crystal & symmetry & case & method & remark & result \\
\hline
FeSi-type RuSi & P213 & interstitial Au & DD-RSH-CAM & - & closest gold–silicon distance, charge state +1 2.22 Å; closest gold–silicon distance, charge state 0 2.22 Å; closest gold–silicon distance, charge state -1 2.22 Å \\
an extra Pd atom in amorphous ZrB2 & - & relaxed from the largest voids, mean over sites & RPBE on r2SCAN geometries & not checked against measurements; a learned potential made the glass & E$_{sol}$ vs. bulk Pd -0.36 eV \\
HfZrO4 & Pc & interstitial O, net spin 0 μB at charge +2 and 1 μB at charge +1, in a metastable form at charge +1 & HSE06 hybrid DFT & one charge is never the lowest (negative U); such energies were too low in their lab check & vertical optical emission energy, conduction band to defect, charge +2 before capture 0.39 eV \\
fluorinated monoclinic HfO$_{2}$($\bar{1}$11) surface (18.3 F/nm²) & - & O atom (bonded to O) of intact adsorbed O3, coverage 0.76 per nm² & HSE06 ΔSCF on r2SCAN+rVV10 geometries & its lab check passed, but had no case like this; the surface is metastable, as it has a lower form; less sure, as electrons probably drifted into a level that the hole pulls down & O 1s core-level binding energy (CLBE, from the surface's pre-adsorption vacuum level, aligned to one measured peak) 540.97 eV; ΔBE(O 1s) vs. the substrate peak 3.02 eV \\
hexagonal Ti & P6$_{3}$/mmc & substitutional Fe on the Ti site at the maximum of the generalized stacking fault energy (GSFE) curve for 1/3[$\bar{1}$2$\bar{1}$0] slip on the (10$\bar{1}$0) plane & RPBE on r2SCAN geometries & not checked against measurements & E$_{seg}$ at the site nearest the fault plane, negative for binding -0.023 eV; segregation energy at the lowest-energy site near the fault (negative = bound) -0.301 eV \\
w-AlN & - & germanium-on-aluminum substitution next to a magnesium-on-aluminum substitution, charge +1, spin 1/2, about Cs symmetry, nucleus: Mg with 4 N at 1.99 to 2.20 Å, part of the defect, 2.2 Å from the atom with the most spin & r2SCAN on HSE06 geometries & the isotropic part lacks core polarization & isotropic HFCC of magnesium-25 6.34 MHz; anisotropic ²⁵Mg hyperfine coupling constant b (A∥ = a + 2b) -1.79 MHz \\
H-Ge(111) surface with each top Ge atom singly terminated & - & etch step (*Ge)GeH(OH)2 + HCl(g) → *GeH + GeHCl(OH)2(g) (HCl breaking the last Ge-Ge back bond), 1.25 nm² cell & r2SCAN+rVV10 & not checked against measurements & energy change on adsorption of the intact reactant (negative if bound) -0.40 eV; E$_{rxn}$ (non-interacting products minus non-interacting reactants) -0.16 eV; energy of reaction from infinitely separated reactants to surface-bound products prior to desorption -0.39 eV; desorption energy E$_{des}$ of the volatile product 0.23 eV \\
antipolar orthorhombic (Pbca) ZrO2 with uncompensated vacancies on 3.12% of the O sites & - & clamped to the polar phase's (001) plane at +2% biaxial strain, in its own lowest orientation, Zr32O62 cell & DFT (PBEsol) & not checked against measurements & computed energy band gap (counting any defect levels) 0.88 eV \\